Calculated properties

Task: estimate the r²SCAN+rVV10 result for Ac$_2$MgHfTe$_6$ (No. 14).
Answer: shear modulus 22 GPa and Young's modulus 58 GPa

Task: estimate the HSE06 result for Na2Cr2O7 (P-1).
Answer: calculated least direct gap 4.13 eV

Q: What does r²SCAN+rVV10 give for CsMgH$_3$ (No. 59)?
A: The energy of formation is -0.4 eV per atom.

Task: estimate the HSE06 result for KAl5Sb4Te2 (I-4m2).
Answer: calculated band gap 1.7 eV

Task: estimate the r2SCAN result for Nb$_{16}$Sn$_5$C$_{12}$ (No. 187).
Answer: energy of formation -0.5 eV per atom

Q: What does r²SCAN+rVV10 give for CsAg$_2$VSeS$_3$ (No. 33)?
A: The bulk modulus is 18 GPa.

Q: What does r²SCAN+rVV10 give for K$_6$MnSb$_5$S$_{12}$ (No. 5)?
A: The energy of formation is -0.9 eV per atom.

Task: estimate the r2SCAN result for Rb$_2$CaCdF$_6$ (No. 87).
Answer: calculated least direct gap 6.28 eV

Q: What does r2SCAN give for CeMnSi (No. 129)?
A: The net moment is 0.0 μB per atom.

Q: What does r²SCAN+rVV10 give for GaAl$_4$As$_5$ (No. 4)?
A: The volume is 23 Å³ per atom.

Task: estimate the LDA result for Rh3SnGe2 (P6/mmm).
Answer: net moment 0.0 μB per atom

Task: estimate the the study of a defect (r²SCAN, against HSE06's band edges) result for P at the S position in chalcopyrite CuBS$_2$.
Answer: defect's formation energy in mid-gap, under the growth that favours it 0.81 eV

Task: estimate the r²SCAN+rVV10 result for As$_2$S$_5$ (No. 43).
Answer: volume 28 Å³ per atom

Q: What does r²SCAN+rVV10 give for Ta$_{10}$As$_3$Se$_2$ (No. 67)?
A: The net moment is 0.0 μB per atom.

Task: estimate the r²SCAN+rVV10 result for BiInS$_3$ (No. 62).
Answer: net moment 0.0 μB per atom

Task: estimate the HSE06 result for Mg$_7$Sc$_{14}$Zr$_2$Te$_{28}$Se$_4$ (No. 35).
Answer: calculated band gap 0.8 eV

Task: estimate the r2SCAN result for Ti2Ge (P-62m).
Answer: density 5.74 g/cm³, energy above competing phases -4 meV/atom, cohesive energy 5.09 eV/atom and states at Fermi level 0.54 per eV per atom

Q: What does r2SCAN give for TiGeO3 (R-3)?
A: The shear modulus is 24 GPa and the Young's modulus is 60 GPa.

Q: What does r²SCAN+rVV10 give for BC$_{35}$N$_2$ (No. 8)?
A: The energy of formation is 0.0 eV per atom.

Task: estimate the HSE06 result for In$_7$Ga$_{16}$SbN$_{24}$ (No. 6).
Answer: calculated band gap 0.8 eV

Q: What does r²SCAN+U give for Li6BaHf2Ti6O20 (R-3)?
A: The energy of formation is -3.1 eV per atom.

Q: What does the study of adsorption in HSE06 (starting from r²SCAN's structures) give for the (001) surface of Pd4Sb (C2/m)?
A: The adsorption energy of H by HSE06 is -0.54 eV, the adsorption energy of S by HSE06 is -0.30 eV and the adsorption energy of H less that of S by HSE06 is -0.24 eV.

Q: What does r2SCAN give for Ti$_3$Zn$_2$O (No. 213) (remark: the magnetic order is undecided)?
A: The net moment is 0.3 μB per atom.

Q: What does r2SCAN give for Na$_2$Si(PO$_4$)$_2$ (No. 147)?
A: The bulk modulus is 74 GPa.